DFT results

With scalar-relativistic r2SCAN, we obtain for a free pair of neutral niobium and indium atoms (energetically lowest electronic state obtained) an E_HOMO at R = 0.8 Å of -3.69 eV, an E_HOMO at R = 0.9 Å of -3.69 eV, an E_HOMO at R = 1 Å of -3.68 eV, an E_HOMO at R = 1.1 Å of -3.66 eV, an E_HOMO at R = 1.2 Å of -3.71 eV and an E_HOMO at R = 1.3 Å of -3.92 eV.
With LAK + Boltzmann transport with a constant mean free path, we obtain for NaPt₃O₄ [Pm3̄n] (cell and coordinates from the r²SCAN meta-GGA) (remark: the same calculation in r2SCAN missed its lab check) a low-field Hall coefficient R_0 at T = 295 K of 0.122 ×10⁻¹⁰ m³/C.
With scalar-relativistic r2SCAN, we obtain for a free pair of neutral chromium and cobalt atoms (lowest state identified, negative values mean the cobalt end is negative) a dipole at 1.1 Å internuclear separation of -0.55 D, a dipole at 1.2 Å internuclear separation of -0.62 D, a dipole at 1.3 Å internuclear separation of -0.68 D, a dipole at 1.4 Å internuclear separation of -0.80 D, a dipole at 1.5 Å internuclear separation of -1.13 D and a dipole at 1.6 Å internuclear separation of -1.04 D.
With DFT-r2SCAN, we obtain for H_i in a-In-Ga-O (In:Ga = 1:1) (avg. over O positions bonded to 3 Ga) (remark: a learned potential made the glass; not checked against measurements) a ΔE relative to the O-site average, q = +1 of 0.01 eV.
Calculations on the aqueous cleavage of the Si-C bond of Si(OH)3-C2H5 (a cluster model of a low-k film, as made or after a plasma) by water (+3 explicit H2O, pure H2O, direct, no adduct, not the lowest path found) with DLPNO-CCSD(T)/CBS//B3LYP-D4 plus ωB97M-V/SMD solvation (remark: this method missed its lab check) yield a Gibbs free energy barrier at 25 °C (largest rise from the reactants or any preceding minimum) of 218.9 kJ mol⁻¹.
With rev-vdW-DF2, we obtain for the reaction CH4* → CH3* + H* on Si-terminated MnP-type RhSi(011) (axes b < a < c) a d_TS(C-H), breaking bond of 1.44 Å, a magnitude of the imaginary frequency at the transition state in the rigid-slab approximation of 1131 1/cm, a net Bader charge on the adsorbate in the activated complex of -0.29 e and a ZPE correction to the forward barrier of -0.12 eV.
Calculations on near-interface oxygen vacancy in a-SiO₂/a-InGaZnO₄ (interface 1, depth 0.3 Å into a-SiO₂, CN(In) = 1, CN(Si) = 1, CN(Zn) = 1) with DFT-HSE06 (remark: one site in one model; a metastable level; this method missed its lab check; includes rebonding) yield an optical (vertical) transition level ε_opt(0→+1) with respect to the valence band maximum of amorphous InGaZnO₄ of 0.69 eV, an E_rel (q: 0 → +1, after the vertical transition) of 1.70 eV and a mass-weighted displacement ΔQ between charge states +1 and 0 of 9.4 amu^½ Å.
Calculations on the gas-phase dissociative electron attachment e⁻ + HfCp(OMe)2 → HfCp(OMe)⁻ + OCH3 with r2SCAN-D4//ωB97X-D3(BJ) (remark: not checked against measurements) yield a thermodynamic threshold energy at 0 K of 4.70 eV.
With LAK on r2SCAN geometries, we obtain for an In atom (bonded to 5 O; to 6 O without the defect; 3.87 Å from the defect) at interstitial H (charge -1; as H on metal; nearest metals Zn at 1.6 Å, In at 1.9 Å, Ga at 2.8 Å, In at 2.9 Å and In at 2.9 Å) in amorphous indium gallium zinc oxide with an atomic ratio of In:Ga:Zn = 1:2:1 (remark: such values missed their lab check, which had only other elements; a learned potential made the glass; usually not the lowest form at this charge) a ¹¹⁵In quadrupolar coupling constant C_Q of -350 MHz.
Calculations on the reaction CH3C(O)CHC(CH2)O* → CH3CCHC(CH2)O* + O* on Co/Si-terminated CoSi(100) with RPBE//rev-vdW-DF2 (remark: not checked against measurements) yield a reaction energy with each species adsorbed separately of 0.27 eV.
Calculations on [SnCl₃(H₂O)₃]⁺ in aqueous solution (distorted octahedral structure, 2S + 1 = 1) with B3LYP-D4/C-PCM with no outer waters yield a maximum harmonic frequency ω_max of 3760 1/cm.
With PBEsol + Landauer transport, we obtain for the Ti-terminated rock-salt TiN(111) / MnP-type NiSi(010) junction (from bottom to top, interface supercell of 15:4 surface cells, strain no more than 3%, close-packed rows 6° off those of the crystal before) (remark: the same calculation in r2SCAN missed its lab check on sharp joins of pure metals; an idealized interface) a resistance-area product of 2.11 fΩ m², an average interface reflection coefficient for electrons coming from the TiN below of 77.1 %, a R̄ (incident from the upper NiSi) of 49.1 % and a Landauer conductance per unit cross-sectional area of 0.2985 ×10¹⁵ S/m².